According to ωB97X-D3(BJ), the abstraction RhCl₃(g) + H(g) → RhCl₂(g) + HCl(g) has a q_Rh (Hirshfeld, product 1) of 0.49 e, a newly formed H–Cl bond distance in product 2 of 1.28 Å and a H–Cl Mayer bond order in the second product (new bond) of 0.99.
According to ωB97X-D3(BJ), the homogeneous gas reaction RhCl₃ + CH₃ → RhCl₂ + CH₃Cl (abstraction route) has a q_Rh (Hirshfeld, product 1) of 0.49 e, a newly formed C–Cl bond distance in product 2 of 1.77 Å, a C–Cl Mayer bond order in the second product (new bond) of 0.97 and a Hirshfeld charge of the carbon atom in the second product of -0.08 e.
According to ωB97X-D3(BJ), the gas-phase abstraction Rh(MeCp)(chd) + H → Rh(cyclo[C(CH2)CHCHCHCH])(chd) + H2 (chd: 1,3-cyclohexadiene) has a q_Rh (Hirshfeld, product 1) of 0.33 e, a distance between the two newly bonded H atoms in the second product of 0.76 Å and a Mayer bond order of the new H-H bond in the second product of 1.00.
According to ωB97X-D3(BJ), the gas-phase abstraction Rh(C2H4)2(acac) + H → Rh(CH3C(O)CHC(CH2)O)(C2H4)2 + H2 (acac: acetylacetonate) has a q_Rh (Hirshfeld, product 1) of 0.36 e, a distance between the two newly bonded H atoms in the second product of 0.76 Å and a Mayer bond order of the new H-H bond in the second product of 1.00.
According to ωB97X-D3(BJ), the gas-phase abstraction RhCl(CO)2 + SiCl3 → Rh(CO)2 + SiCl4 has a q_Rh (Hirshfeld, product 1) of 0.03 e, a newly formed Si–Cl bond distance in product 2 of 2.02 Å, a Si–Cl Mayer bond order in the second product (new bond) of 1.25 and a Hirshfeld charge of the silicon atom in the second product of 0.34 e.
At the ωB97X-D3(BJ) level, the gas-phase abstraction Rh(acac)(cod) + OH → Rh(CH3C(O)CHC(CH2)O)(cod) + H2O (acac: acetylacetonate, cod: 1,5-cyclooctadiene) shows a q_Rh (Hirshfeld, product 1) of 0.34 e, a newly formed O–H bond distance in product 2 of 0.96 Å, an O–H Mayer bond order in the second product (new bond) of 1.00 and a Hirshfeld charge of the oxygen atom in the second product of -0.33 e.